Computed values

1. GaAlPdBa [R3m]: PET-MAD-S 1.6 (machine-learned potential) lowest ω_opt(Γ) (< 0 if imaginary) 67.96 cm⁻¹
2. ZrTi2S4Se2 [P3m1]: rVV10 lowest ω_opt(Γ) (< 0 if imaginary) 24.84 cm⁻¹
3. WMoPt4 [P4/mmm], +2.4% uniaxial strain along [001], other dimensions held: DFT-PBEsol lowest ω_opt(Γ) (< 0 if imaginary) 38.85 cm⁻¹
4. argon (Ar) [Pm-3n], at a pressure of 3 GPa: vdW-DF2 (remark: doubtful: the pseudopotential, basis or grid may have caused an error) lowest ω_opt(Γ) (< 0 if imaginary) -44.43 cm⁻¹